First-principles data

crystal & space group & method & mean electron mass [m_e] \\
\hline
MgZn4O5 & P3m1 & PBEsol & 0.19 \\